monoclinic Sn3Ge8C (#6) was studied in PET-OMat-S (machine-learned potential), where its lowest optical phonon frequency at Γ (imaginary shown as negative) equals 28.72 cm⁻¹. tetragonal intermetallic AgAl3 (#123) (ε_biax = -3% in the (001) plane, all other strains zero) was studied in EAM (force field), where its lowest optical phonon frequency at Γ (imaginary shown as negative) equals 114.8 cm⁻¹.